R-3m MgAl2Se4(0001) on R-3m RbLaO2(10-11), fit 2 by r2SCAN+rVV10 => work of separation 0.178 J/m², shortest distance across 3.32 Å, interface dipole 0.623 eV
Sc4Al2O in I4/mmm by DFT-r2SCAN => net magnetic moment 0.00 μB/atom